[GGA-PBEsol] Cu at the Σ11 (113)[1-10] STGB in bcc Mo, one solute atom per 0.99 nm² (remark: only its sign in r2SCAN was checked against measurements): Rice-Wang embrittlement energy per solute atom, signed negative for embrittlers and positive for cohesion enhancers, solute at its lowest-energy site on either fracture surface = -0.52 eV